Calculations on Ni diffusion along the Σ5(210)[001] STGB in fcc Al with RPBE (remark: the same calculation in r2SCAN missed its lab check) yield a segregation energy from its most stable site in bulk Al (negative if bound) of -0.84 eV.